DFT results

PBEsol predicts that a neutral Mg-on-Sb antisite in BaMg2Sb2 (space group C2/c) (40-atom cell) (remark: doubtful) has a net spin magnetisation per cell of 0.333 μB and a largest on-site spin moment of 0.031 μB.

r2SCAN+SOC gives the (100) facet of Ag1 Mo6 (space group Fmmm, #69) (d_slab = 7.8 Å) a vacuum work function of 3.97 eV.

OFR2 predicts that a Mn dopant on a Nb site in As2 Nb1 (space group C2/m, #12) (1 out of 16) (remark: doubtful: the moment doesn't fit the electron count, so bands are partly filled on this k-mesh) has a computed HOMO-LUMO gap of 0.000 eV.

HSE06 gives a neutral Na monovacancy (site 2 of 2) in Ac1 Bi1 Na2 Se4 (space group P2/m, #10) (32-atom cell, chemical potentials of the pure elements) (remark: doubtful: it includes the strain energy of another functional's geometry) an energy of formation of 3.10 eV.

r2SCAN+D3(BJ) gives a freestanding sheet of Cl6 Hg1 Pt1 (space group C2/m, #12) (2L) an electron affinity (EA) of 5.49 eV.

r2SCAN+D3(BJ)-ATM predicts that the (100) surface of YAgS2 (space group C2) (6.6 Å film) has an ionization potential of 5.99 eV.

B3LYP gives Ag2 Se1 Si1 Te2 (space group Cmc21, #36) a computed bandgap energy of 1.48 eV.

r2SCAN predicts that a neutral Ga vacancy (site 2 of 2) in Ga6AlAs7 (space group R3) (42-atom cell) (remark: doubtful) has a net spin magnetisation per cell of 0.000 μB and a largest on-site spin moment of 0.000 μB.